Simulation summary

Compound  System  Functional  Remark  Result
reaction Rh(C2H4)2(Cp)* → Rh(C2H4)2* + (Cp)* on Rh(111) precovered with 3.8 NH per nm²  1.57 nm² surface supercell  r²SCAN+rVV10//rev-vdW-DF2  the same calculation in rev-vdW-DF2 missed its lab check on clean surfaces' barriers; the energy of spin polarization is rev-vdW-DF2's; only an estimate, as no saddle converged; the slab's lower magnetic state isn't used  activation energy from the adsorbed reactant 0.97 eV
the reaction Ti(C6H6)2* → Ti(C6H6)* + C6H6* on Si-terminated C54-TiSi2(111) precovered with 13.2 H per nm²  1.82 nm² cell  rev-vdW-DF2  this method missed its lab check on clean surfaces' barriers; the surface itself rearranges; the layer rearranges into a lower form than its reference; the layer has a lower arrangement that the search missed; counts from the reactant's rearranged layer; the search may have missed a lower arrangement of the layer; may include a further rebuilding of the surface; DFT didn't follow the whole path; the saddle is mainly another motion than the bond's breaking  activation energy from the adsorbed reactant 0.65 eV
CNH₂(ads) → NH₂(ads) + C(ads) on the mixed Al/Cu-terminated θ-CuAl₂(101) surface  -  rev-vdW-DF2  this method missed its lab check  activation energy from the adsorbed reactant 0.78 eV
reaction Ru(hfac)2(CO)2* → Ru(CF3C(O)CC(CF3)O)(hfac)(CO)2* + H* on Ru(0001) precovered with 3.8 CO per nm²  1.59 nm² cell, hfac: hexafluoroacetylacetonate  rev-vdW-DF2  this method missed its lab check on clean surfaces' barriers; the barrier may be too high, as the path starts above the reactants' lowest state  activation energy from the adsorbed reactant 1.10 eV; ΔETS relative to the clean surface (gas-phase reference for both) 0.30 eV
reaction AlCpI* → Al(Cp)* + I* on Al-terminated NiAl(100)  -  rev-vdW-DF2  this method missed its lab check; an adsorbate's ring lies on the surface, and has nearly left its metal  activation energy from the adsorbed reactant 0.15 eV
the reaction chd* → cyclo[CH2CHCHCHCHCH]* + H* on Mo(110) precovered with 5.3 I per nm²  1.12 nm² cell, chd: 1,3-cyclohexadiene  RPBE//rev-vdW-DF2  the layer rearranges into a higher form than its reference, and a lower one may exist; the reactant is unbound in this method, so this means little  activation energy from the adsorbed reactant 0.19 eV
decomposition of RuH(PF₃)₂* to RuH(PF₃)* + PF₃* on Si-covered Ru/Si-terminated RuSi(110) (CsCl structure type) at 12.3 Si/nm²  0.97 nm² surface supercell  optB88-vdW//rev-vdW-DF2  the same calculation in rev-vdW-DF2 missed its lab check on clean surfaces' barriers; the surface itself rearranges  activation energy from the adsorbed reactant 1.04 eV; activation barrier for the back reaction starting from separately adsorbed products 0.68 eV; ΔETS relative to the clean surface (gas-phase reference for both) -0.33 eV
elementary step Mo(NH₃)P(PF₃)* → Mo(NH₃)P* + PF₃* on the Mo/N termination of β-Mo₂N(001)  -  r²SCAN+rVV10//rev-vdW-DF2  the same calculation in rev-vdW-DF2 missed its lab check; only an estimate, as no saddle converged; further bonds break past the saddle; the top lies below the separated reactants or products  activation energy from the adsorbed reactant 0.19 eV
adsorbed Si₃H₈ → adsorbed SiH₃SiHSiH₃ + adsorbed H on Ni/Si-terminated NiSi(111) bearing 1.9 acac ligands per nm²  1.54 nm² cell, acac: acetylacetonate  rev-vdW-DF2  this method missed its lab check on clean surfaces' barriers; an adsorbed state may be short-lived  activation energy from the adsorbed reactant 0.01 eV
the reaction Hf(N(CH3)2)3Cp(NH)* → Hf(N(CH3)2)3(Cp)* + NH* on Hf/N-terminated HfN(100)  -  RPBE//rev-vdW-DF2  a much lower path may exist  activation energy from the adsorbed reactant 2.61 eV
reaction Ir(MeCp)(chd)* → Ir(chd)* + (MeCp)* on Ir(111) precovered with 5.6 NH per nm²  1.61 nm² cell, chd: 1,3-cyclohexadiene  rev-vdW-DF2  this method missed its lab check on clean surfaces' barriers; the layer has a lower arrangement that the search missed; the search may have missed a lower arrangement of the layer; DFT didn't follow the whole path  activation energy from the adsorbed reactant 1.93 eV; transition-state level on the energy profile, with the gas-phase reactant as zero 0.94 eV
dissociation of adsorbed SiH₂I₂ into adsorbed SiH₂I and adsorbed I on Ni-terminated δ-Ni₂Si(100), axes ordered b < a < c, at a PF₃ precoverage of 2.9 nm⁻²  1.05 nm² surface supercell  r²SCAN+rVV10//rev-vdW-DF2  the same calculation in rev-vdW-DF2 missed its lab check on clean surfaces' barriers; the layer rearranges into a higher form than its reference, and a lower one may exist; a pose with a barely broken bond is lower; an adsorbate has partly split; an adsorbed state may be short-lived; it may split as it lands  activation energy from the adsorbed reactant 0.38 eV
reaction AlH2(dmap)* → AlH2* + dmap* on Al/Cu-terminated η2-CuAl(001) (axes b < c < a)  dmap: 1-dimethylamino-2-propoxide  optB88-vdW//rev-vdW-DF2  the same calculation in rev-vdW-DF2 missed its lab check  activation energy from the adsorbed reactant 1.69 eV; transition-state level on the energy profile, with the gas-phase reactant as zero -1.03 eV
elementary step Si₂H₆* → SiH₃SiH₂* + H* on the Si termination of NbSi₂(101̄2) at 6.5 nm⁻² Br precoverage  1.53 nm² surface supercell  RPBE//rev-vdW-DF2  the surface itself rearranges; an adsorbed state may be short-lived; the saddle has no imaginary mode on a rigid slab; DFT didn't follow the whole path; the reactant is unbound in this method, so this means little  activation energy from the adsorbed reactant 1.10 eV
surface reaction CH₂CNHCH₂_ads → CH₂CNHCH_ads + H_ads on single-crystal Ni(111)  -  r²SCAN+rVV10//rev-vdW-DF2  the same calculation in rev-vdW-DF2 missed its lab check  activation energy from the adsorbed reactant 0.51 eV
reaction AlH(N(CH₃)₃)* → Al(N(CH₃)₃)* + H* on Al-terminated Ni₂Al₃(101̄1)  -  r²SCAN+rVV10//rev-vdW-DF2  the same calculation in rev-vdW-DF2 missed its lab check  activation energy from the adsorbed reactant 0.33 eV
the reaction NH3* → NH2* + H* on Al/Ru-terminated RuAl(110)  -  optB88-vdW//rev-vdW-DF2  the same calculation in rev-vdW-DF2 missed its lab check  activation energy from the adsorbed reactant 1.17 eV; transition-state level on the energy profile, with the gas-phase reactant as zero 0.12 eV
elementary step SiCl₃CH₂CHCH₂* → SiCl₂CH₂CHCH₂* + Cl* at the Co/Si-terminated (110) surface of CoSi₂  -  optB88-vdW//rev-vdW-DF2  the same calculation in rev-vdW-DF2 missed its lab check  activation energy from the adsorbed reactant 0.58 eV; transition-state level on the energy profile, with the gas-phase reactant as zero -0.90 eV
CH₂NH* → CH₂* + NH* on Si/Ti-terminated Ti₅Si₃(0001)  -  rev-vdW-DF2  this method missed its lab check; the program warned about an electronic state  activation energy from the adsorbed reactant 0.77 eV; transition-state level on the energy profile, with the gas-phase reactant as zero -2.05 eV
CHCHCHC* dissociating to CHCHC* + CH* on Mo/Si-terminated tetragonal MoSi₂ (110)  -  optB88-vdW//rev-vdW-DF2  the same calculation in rev-vdW-DF2 missed its lab check  activation energy from the adsorbed reactant 1.41 eV
the reaction AlH(N(CH3)2)* → Al(N(CH3)2)* + H* on Al-terminated D023-ZrAl3(110)  -  optB88-vdW//rev-vdW-DF2  the same calculation in rev-vdW-DF2 missed its lab check  activation energy from the adsorbed reactant 0.68 eV
reaction CH3* → CH2* + H* on Si-terminated tetragonal WSi2(112) precovered with 4.8 CH3 per nm²  1.24 nm² surface supercell  r²SCAN+rVV10//rev-vdW-DF2  the same calculation in rev-vdW-DF2 missed its lab check on clean surfaces' barriers; the surface itself rearranges  activation energy from the adsorbed reactant 0.44 eV; activation barrier for the back reaction starting from separately adsorbed products 0.93 eV; ΔETS relative to the clean surface (gas-phase reference for both) 0.38 eV
MeCp–SiI bond breaking, cyclo[C(CH₃)(SiI)CHCHCHCH]* → (MeCp)* + SiI*, on Si-terminated HfSi (210) (lattice parameters b < c < a)  -  r²SCAN+rVV10//rev-vdW-DF2  the same calculation in rev-vdW-DF2 missed its lab check  activation energy from the adsorbed reactant 0.67 eV
bond scission step Si(CH₃)₂(OC(CH₃)(CHC(CH₃)(O)))(ad) → Si(CH₃)(OC(CH₃)(CHC(CH₃)(O)))(ad) + CH₃(ad) at the (111) face of Cu  -  rev-vdW-DF2  this method missed its lab check  activation energy from the adsorbed reactant 1.18 eV